Calculated properties

We ran rev-vdW-DF2 on iodine adatom on iodine-precovered ruthenium (0001) (5.9 × 10¹⁴ preadsorbed atoms/cm²) (surface cell area 1.02 nm²) and found that its shortest I–Ru bond length between adsorbate and surface is 2.66 Å.